{"compound": "orthorhombic AgNaGeBr4", "space_group": "Imma", "method": "r2SCAN+rVV10", "density-of-states mass of conduction electrons [m₀]": 0.91, "conduction band effective density of states N_c at 300 K [cm⁻³]": 2.2e+19, "energy of the next conduction band above the lowest one [eV]": 0.74, "hole effective mass [m₀]": 1.7, "hole DOS mass m_dh [m₀]": 2.2, "N_V (300 K) [cm⁻³]": 8e+19}
{"compound": "orthorhombic RhTi", "space_group": "Cmmm", "method": "DFT (r2SCAN)", "absorptive part of the interband relative permittivity at 0.5 eV": 32, "absorptive part of the interband relative permittivity at 0.75 eV": 36, "absorptive part of the interband relative permittivity at 1 eV": 38, "absorptive part of the interband relative permittivity at 1.25 eV": 42, "absorptive part of the interband relative permittivity at 1.5 eV": 30, "absorptive part of the interband relative permittivity at 2 eV": 24}
{"compound": "tetragonal NiCu3S4", "space_group": "I-42m", "method": "DFT (r2SCAN)", "logarithmic volume derivative of the magnetic moment": 2.38, "incompressibility K [GPa]": 90.0}
{"compound": "rhombohedral Ti3InSe6", "space_group": "R-3", "method": "r2SCAN+rVV10", "normalized first moment of the occupied Se 4p projected density of states about E_F [eV]": -3.38}
{"compound": "tetragonal Ru5Zr2MgSi2", "space_group": "P4/mbm", "method": "DFT (r2SCAN)", "η of the EFG at Si": 0.06}
{"compound": "tetragonal Co8Mn4Sm", "space_group": "I4/mmm", "method": "DFT (r2SCAN)", "orbital-resolved DOS at E_F for Sm 5d (eV⁻¹ per Sm atom)": 0.23, "orbital-resolved DOS at E_F for Mn 3d (eV⁻¹ per Mn atom)": 0.41, "orbital-resolved DOS at E_F for Co 3d (eV⁻¹ per Co atom)": 0.52}
{"compound": "rhombohedral ordered RbCd1.5Zn0.5F6", "space_group": "R-3m", "method": "DFT (r2SCAN)", "EFG tensor eigenvalue V_zz for Zn [×10²¹ V/m²]": -0.25, "η of the EFG at Zn": 0.00, "abs(C_Q) for Zn [MHz]": 0.740, "highest NQR transition frequency for Zn [MHz]": 0.222}
{"compound": "Rb2PuTe3", "space_group": "C2/m", "method": "r2SCAN+rVV10", "abs(m_spin) on Pu (SOC) [μ_B]": 4.34, "abs(m_spin) on Te (SOC) [μ_B]": 0.13}